{"formula": "Al4Ge", "sg": "I4/m", "xc": "r2SCAN", "ΔEf [eV/atom]": 0.12}
{"formula": "KHBr2", "sg": "I4/mcm", "xc": "LAK", "ΔEf [eV/atom]": -1.27}